Computed values

harmonic transition-state theory on rev-vdW-DF2 predicts that the dissociation of adsorbed HCOOH into adsorbed COOH and H on CH₂CHCH₂-precovered Mo(110) (2.7 CH₂CHCH₂ per nm²) (1.12 nm² cell) (remark: this method missed its lab check on clean surfaces' barriers) has a 200 °C forward rate constant, log10(k/s⁻¹) of 12.6, a 300 °C forward rate constant, log10(k/s⁻¹) of 12.7, a 400 °C forward rate constant, log10(k/s⁻¹) of 12.9 and a lg(k_rev/s⁻¹) at 300 °C, site-normalised, unit coverages of 4.4.
harmonic transition-state theory on r²SCAN+rVV10//rev-vdW-DF2 predicts that the loss of one F atom from adsorbed SiF₃ to the Ru(0001) surface, leaving SiF₂* and F* (remark: the same calculation in rev-vdW-DF2 missed its lab check on barriers) has a 200 °C forward rate constant, log10(k/s⁻¹) of 0.8, a 300 °C forward rate constant, log10(k/s⁻¹) of 2.9, a 400 °C forward rate constant, log10(k/s⁻¹) of 4.5 and a lg(k_rev/s⁻¹) at 300 °C, site-normalised, unit coverages of 9.1.
harmonic transition-state theory on rev-vdW-DF2 gives SiFCH₃* → CH₃* + SiF* on Si-terminated C54-TiSi₂(111) (remark: this method missed its lab check on barriers; the surface itself rearranges) a 200 °C forward rate constant, log10(k/s⁻¹) of -2.7, a 300 °C forward rate constant, log10(k/s⁻¹) of -0.1, a 400 °C forward rate constant, log10(k/s⁻¹) of 1.7 and a lg(k_rev/s⁻¹) at 300 °C, site-normalised, unit coverages of 4.6.
harmonic transition-state theory on RPBE//rev-vdW-DF2 predicts that the reaction cyclo[CH2CH2CH2CH2CH2CH]* → cyclo[CH2CH2CH2CH2CHCH]* + H* on Si-terminated hexagonal MoSi2(10-11) has a 200 °C forward rate constant, log10(k/s⁻¹) of -1.8, a 300 °C forward rate constant, log10(k/s⁻¹) of 0.8, a 400 °C forward rate constant, log10(k/s⁻¹) of 2.7 and a lg(k_rev/s⁻¹) at 300 °C, site-normalised, unit coverages of -1.0.
harmonic transition-state theory on RPBE//rev-vdW-DF2 gives the Rh(CH₂CHCH₂)₂* + O* → Rh(CH₂CHCH₂)* + CH₂CHCH₂O* step on the (111) surface of Rh (remark: only an estimate, as no saddle converged) a log10 of the forward rate constant in s⁻¹ at 200 °C, per site at unit coverages of -1.0, a log10 of the forward rate constant in s⁻¹ at 300 °C, per site at unit coverages of 1.4, a log10 of the forward rate constant in s⁻¹ at 400 °C, per site at unit coverages of 3.1 and a lg(k_rev/s⁻¹) at 300 °C, site-normalised, unit coverages of 4.1.
harmonic transition-state theory on optB88-vdW//rev-vdW-DF2 predicts that the reaction Al(CH3CH(CH2)CH3)2(EtCp)* → Al(CH3CH(CH2)CH3)(EtCp)* + CH3CH(CH2)CH3* on Al/Ni-terminated NiAl(110) (remark: the same calculation in rev-vdW-DF2 missed its lab check on barriers) has a 200 °C forward rate constant, log10(k/s⁻¹) of 10.5, a 300 °C forward rate constant, log10(k/s⁻¹) of 10.8, a 400 °C forward rate constant, log10(k/s⁻¹) of 11.1, a lg(k_rev/s⁻¹) at 300 °C, site-normalised, unit coverages of 8.4 and a log10 of the reaction probability per gas-surface collision at 300 °C of 0.0.
harmonic transition-state theory on r²SCAN+rVV10//rev-vdW-DF2 gives the reaction NO* → N* + O* on Ir(111) (remark: the same calculation in rev-vdW-DF2 missed its lab check on barriers) a 200 °C forward rate constant, log10(k/s⁻¹) of -0.4, a 300 °C forward rate constant, log10(k/s⁻¹) of 1.9, a 400 °C forward rate constant, log10(k/s⁻¹) of 3.5 and a lg(k_rev/s⁻¹) at 300 °C, site-normalised, unit coverages of -8.8.
harmonic transition-state theory on optB88-vdW//rev-vdW-DF2 gives the loss of one H atom from adsorbed CH₃NC(CH₃)NCHO to the Cu(111) surface, leaving CH₃NC(CH₃)NCO* and H* (remark: the same calculation in rev-vdW-DF2 missed its lab check on barriers) a 200 °C forward rate constant, log10(k/s⁻¹) of 1.1, a 300 °C forward rate constant, log10(k/s⁻¹) of 3.3, a 400 °C forward rate constant, log10(k/s⁻¹) of 4.9 and a lg(k_rev/s⁻¹) at 300 °C, site-normalised, unit coverages of 8.6.
harmonic transition-state theory on optB88-vdW//rev-vdW-DF2 predicts that the reaction HiPr-amd* → iPr-amd* + H* on Co(0001) (HiPr-amd: N,N'-diisopropylacetamidine, iPr-amd: N,N'-diisopropylacetamidinate) (remark: the same calculation in rev-vdW-DF2 missed its lab check on barriers) has a 200 °C forward rate constant, log10(k/s⁻¹) of 7.1, a 300 °C forward rate constant, log10(k/s⁻¹) of 8.3, a 400 °C forward rate constant, log10(k/s⁻¹) of 9.1, a lg(k_rev/s⁻¹) at 300 °C, site-normalised, unit coverages of 3.2 and a log10 of the reaction probability per gas-surface collision at 300 °C of 0.0.